Task: estimate the LDA result for IrCo₆Pt [No. 187].
Answer: lowest optical phonon frequency at Γ (imaginary shown as negative) 99.85 1/cm

Task: estimate the PBEsol result for Rh3PtAl4 [Pmmm].
Answer: lowest optical phonon frequency at Γ (imaginary shown as negative) 95.04 1/cm

Task: estimate the PET-OMat-S+D3(BJ) (machine-learned potential) result for Sr3PbS4 [P4/mmm].
Answer: lowest optical phonon frequency at Γ (imaginary shown as negative) 43.74 1/cm

Task: estimate the PBEsol result for Cs2ZnClI3 [Immm].
Answer: lowest optical phonon frequency at Γ (imaginary shown as negative) -100.1 1/cm

Q: What does PBEsol give for Cs2TcFCl5 [I4mm]?
A: The lowest optical phonon frequency at Γ (imaginary shown as negative) is 17.93 1/cm.

Q: What does PBEsol give for TiIr₂ [No. 62]?
A: The lowest optical phonon frequency at Γ (imaginary shown as negative) is 68.84 1/cm.

Q: What does MACE-MPA-0 (machine-learned potential) give for Sn₃In₂Se₃Te₃ [No. 12]?
A: The lowest optical phonon frequency at Γ (imaginary shown as negative) is -45.26 1/cm.

Task: estimate the PET-OMat-S (machine-learned potential) result for YScGe [No. 139].
Answer: lowest optical phonon frequency at Γ (imaginary shown as negative) 94.18 1/cm

Task: estimate the PET-OMat-S (machine-learned potential) result for Pt₂Tl₃ [No. 164].
Answer: lowest optical phonon frequency at Γ (imaginary shown as negative) 51.74 1/cm

Q: What does PET-OMat-S (machine-learned potential) give for CdWSe₄ [No. 13]?
A: The lowest optical phonon frequency at Γ (imaginary shown as negative) is 23.88 1/cm.

Q: What does LDA give for ordered Cd₀.₂Hg₀.₈Te [No. 82]?
A: The lowest optical phonon frequency at Γ (imaginary shown as negative) is 32.62 1/cm.

Q: What does SevenNet-l3i5 (machine-learned potential) give for YAuOTe [No. 67]?
A: The lowest optical phonon frequency at Γ (imaginary shown as negative) is 21.33 1/cm.